RPBE gives an O dangling bond (backed by one Si) near the interface of SiO2 on Si(001) (3.8 Å into the amorphous SiO2 from interface 1, total charge 0, reaction: O-H + H′2 → O-H′ + HH′) (remark: one path at one site in one model; the reactants have a lower arrangement; the same calculation in HSE06 missed its lab check) an activation barrier in the forward direction of 2.60 eV and an energy of the final state relative to the initial state of -0.19 eV. HSE06 hybrid DFT gives a C dangling bond on a top-layer C_Si antisite back-bonded to three C atoms near the polar-face SiO2/4H-SiC interface (model 4) (0.9 Å into the 4H-SiC from interface 1, the Si face, (0001), of 4H-SiC against SiO2, total charge 0, reaction: C-H → bare C + H on a nearby anion) (remark: one path at one site in one model; this method missed its lab check) an activation barrier in the forward direction of 4.07 eV.